Simulation summary

When random substitution of nickel by silver in NiSi (Pnma) (3.1 per 100 lattice sites, or 6% of the Ni sites, atoms at rest, averaged over directions) is calculated with PBEsol + Kubo-Greenwood (remark: the extrapolation to zero broadening is over 20% unsure; may be somewhat high, as the method gives the perfect crystal a resistivity too), the residual resistivity is 5.6 μΩ cm and the residual resistivity per defect concentration is 1.8 μΩ cm per % of sites. When random substitution of iridium by ruthenium in Ir (Fm-3m) (25.0 per 100 lattice sites, atoms at rest, averaged over directions) is calculated with r2SCAN + Kubo-Greenwood on PBEsol geometries (remark: spin-orbit coupling, which is left out, would probably raise it), the residual resistivity is 2.8 μΩ cm and the residual resistivity per defect concentration is 0.11 μΩ cm per % of sites. When randomly placed As atoms on Rh sites in Rh (Fm-3m) (2.9 per 100 lattice sites, atoms at rest, averaged over directions) is calculated with LDA + Kubo-Greenwood on PBEsol geometries, the residual resistivity is 11.5 μΩ cm and the residual resistivity per defect concentration is 4.0 μΩ cm per % of sites. When randomly placed Ag atoms on W sites in W (Im-3m) (3.0 per 100 lattice sites, atoms at rest, averaged over directions) is calculated with PBEsol + Kubo-Greenwood (remark: spin-orbit coupling, which is left out, would probably raise it), the residual resistivity is 24.6 μΩ cm and the residual resistivity per defect concentration is 8.2 μΩ cm per % of sites.